Computed values

At the r²SCAN+rVV10 level, F_O at a singly Al-coordinated O dangling-bond site near the amorphous Al2O3/1L-WSe2 interface (1.0 Å into the amorphous Al2O3 from interface 2) (remark: one site in one model; shallow levels aren't counted) shows a stable charge across the gap of monolayer WSe2 of 0.00 e.